Computed values

At the rev-vdW-DF2 level, adsorbed CH<sub>2</sub>C(C)CH<sub>2</sub> on Ru(10-15) shows a nearest surface Ru distance from adsorbate C of 2.03 angstrom, a r<sub>max</sub>(C–C), adsorbate-internal bonds of 1.47 angstrom and a r(C–H) within the adsorbate of 1.10 angstrom.